DFT results

Task: estimate the DFT-HSE06 result for a neutral Ta-on-Ni antisite in TaNiGe (space group P-62m) (27-atom cell, from the pure elements) (remark: doubtful: it includes the strain energy of another functional's geometry).
Answer: ΔEf 0.34 eV

Q: What does DFT (LDA) give for a neutral Sr vacancy defect in SrIn5 intermetallic (space group F-43m) (supercell of 24 atoms, under indium-rich conditions) (remark: doubtful: it includes the strain energy of another functional's geometry)?
A: The ΔEf is 1.31 eV.

Task: estimate the DFT-PBEsol result for a neutral Fe vacancy defect (11-fold site) in Fe10GaAl5 intermetallic (space group C2) (vs. pure elements, 32 atoms/cell).
Answer: ΔEf 0.87 eV

Task: estimate the DFT-PBEsol result for a neutral In vacancy (site 1 of 3) in In3GaS4 (space group Pm) (32-atom cell, from the pure elements).
Answer: ΔEf 3.58 eV

Task: estimate the DFT-PBEsol result for neutral antisite Mo on the Hf sublattice in HfZrMoIr intermetallic (space group F-43m) (vs. pure elements, 32 atoms/cell).
Answer: ΔEf 0.69 eV

Q: What does SG4 give for a neutral Ga vacancy defect (site 3 of 3) in Y2PtGa8 intermetallic (space group P4/mmm) (vs. pure elements, 33 atoms/cell) (remark: doubtful: it includes the strain energy of another functional's geometry)?
A: The ΔEf is 1.06 eV.

Q: What does PET-MAD-S 1.6 (machine-learned potential) give for a neutral Mg interstitial in Mg3Hf2 (space group R-3m) (35-atom cell, Mg-rich)?
A: The ΔEf is 2.36 eV.

Task: estimate the DFT-r2SCAN result for neutral antisite Pt on the Te sublattice in Pt2S2SeTe (space group P2/m) (vs. pure elements, 24 atoms/cell) (remark: doubtful: it includes the strain energy of another functional's geometry).
Answer: ΔEf 0.64 eV

Task: estimate the DFT-PBEsol result for neutral antisite Sn on the Ti sublattice in Ti2CuSn intermetallic (space group P4/mmm) (vs. pure elements, 32 atoms/cell).
Answer: ΔEf 0.74 eV

Q: What does DFT-PBEsol give for neutral antisite Al on the Ga sublattice in ScZnGaAl intermetallic (space group Pmmm) (vs. pure elements, 32 atoms/cell)?
A: The ΔEf is 0.18 eV.

Task: estimate the DFT-PBEsol result for a neutral Si vacancy in BaCoSi (space group P4/nmm) (24-atom cell, from the pure elements).
Answer: ΔEf 3.47 eV

Task: estimate the DFT-HSE06 result for neutral antisite Al on the Zr sublattice in ZrTa2Al4 intermetallic (space group I4/mmm) (vs. pure elements, 28 atoms/cell) (remark: doubtful: it includes the strain energy of another functional's geometry).
Answer: ΔEf 3.19 eV

Q: What does DFT-r2SCAN give for a neutral Ta vacancy defect (site 1 of 2) in Ta2MoSe4Te2 (space group P3m1) (vs. pure elements, 36 atoms/cell) (remark: doubtful: it includes the strain energy of another functional's geometry)?
A: The ΔEf is 4.11 eV.

Task: estimate the PET-MAD-S 1.6+D3(BJ) (machine-learned potential) result for a neutral P vacancy defect in Ga2PBi (space group I-42d) (vs. pure elements, 32 atoms/cell).
Answer: ΔEf 3.03 eV

Task: estimate the DFT-r2SCAN result for a neutral interstitial B atom in Pt8Ag intermetallic (space group I4/mmm) (supercell of 27 atoms, under platinum-rich conditions).
Answer: ΔEf -0.45 eV

Task: estimate the SevenNet-l3i5 (machine-learned potential) result for a neutral Fe vacancy defect (12-fold site) in ScW2Fe9 intermetallic (space group R-3m) (vs. pure elements, 36 atoms/cell).
Answer: ΔEf 1.00 eV

Q: What does PET-OMAD-S (machine-learned potential) give for a neutral Pd-on-Cu antisite in Zr2Pd2Cu2GaAl (space group P-4m2) (32-atom cell, from the pure elements)?
A: The ΔEf is -0.79 eV.

Q: What does r2SCAN+rVV10 give for a neutral F vacancy defect in CoS2O6F2 (cobalt(II) fluorosulfate) (space group P-3) (vs. pure elements, 33 atoms/cell)?
A: The ΔEf is 4.02 eV.

Task: estimate the DFT-HSE06 result for a neutral interstitial H atom in Zr2TiN (zirconium titanium nitride) (space group Immm) (vs. pure elements, 36 atoms/cell) (remark: doubtful: it includes the strain energy of another functional's geometry).
Answer: ΔEf -0.73 eV

Task: estimate the DFT-r2SCAN result for a neutral W-on-Nb antisite in ZrNbW2N4 (space group P-6m2) (32-atom cell, from the pure elements) (remark: doubtful).
Answer: ΔEf 2.65 eV

Task: estimate the DFT-r2SCAN result for a neutral Rb vacancy defect (8-fold site) in Rb3PtO4 (rubidium platinum oxide) (space group I4/mmm) (vs. pure elements, 32 atoms/cell).
Answer: ΔEf 3.53 eV

Q: What does DFT-r2SCAN give for a neutral Sb vacancy defect (site 7 of 7) in In4Ga3Sb7 (indium gallium antimonide) (space group Imm2) (vs. pure elements, 28 atoms/cell)?
A: The ΔEf is 2.56 eV.

Q: What does SOGGA give for a neutral Cu vacancy defect (6-fold site) in Ag7Cu3 intermetallic (space group R-3m) (supercell of 40 atoms, under copper-rich conditions) (remark: doubtful: it includes the strain energy of another functional's geometry)?
A: The ΔEf is 1.43 eV.

Q: What does DFT-r2SCAN give for neutral antisite Sc on the In sublattice in ScIn intermetallic (space group P4/mmm) (supercell of 32 atoms, under scandium-rich conditions)?
A: The ΔEf is -0.08 eV.

Q: What does DFT-PBEsol give for a neutral O vacancy defect (3-fold site) in LuAlO3 (LuAP) (space group Imma) (vs. pure elements, 40 atoms/cell)?
A: The ΔEf is 6.63 eV.

Task: estimate the PET-OMAD-S (machine-learned potential) result for a neutral Ta vacancy defect (site 1 of 3) in Ta3W3Mo intermetallic (space group Cm) (vs. pure elements, 28 atoms/cell).
Answer: ΔEf 3.53 eV

Q: What does DFT-PBEsol give for a neutral C interstitial in Ca6Ag16N (space group Im-3m) (46-atom cell, from the pure elements)?
A: The ΔEf is 1.08 eV.

Task: estimate the MACE-MPA-0 (machine-learned potential) result for a neutral Hf vacancy defect (site 1 of 2) in Hf2Nb2TiC5 (hafnium niobium titanium carbide) (space group R3m) (vs. pure elements, 40 atoms/cell).
Answer: ΔEf 6.81 eV

Q: What does DFT-PBEsol give for a neutral W vacancy defect (8-fold site) in W2B3 (tungsten boride) (space group Imm2) (supercell of 25 atoms, under boron-rich conditions)?
A: The ΔEf is 2.94 eV.

Task: estimate the OFR2 result for a neutral Zr vacancy defect in CaZrFe4Si4 (calcium zirconium iron silicide) (space group P4/mmm) (vs. pure elements, 40 atoms/cell) (remark: doubtful: it includes the strain energy of another functional's geometry).
Answer: ΔEf 4.43 eV

Q: What does DFT-PBEsol give for a neutral K vacancy (9-fold site) in K6CdTe4 (space group P63mc) (44-atom cell, from the pure elements)?
A: The ΔEf is 2.52 eV.

Task: estimate the HSE06+D3(BJ) result for neutral interstitial Pt in HfPt4Se10 (hafnium platinum selenide) (space group P-3m1) (vs. pure elements, 45 atoms/cell) (remark: doubtful: it includes the strain energy of another functional's geometry).
Answer: ΔEf 0.58 eV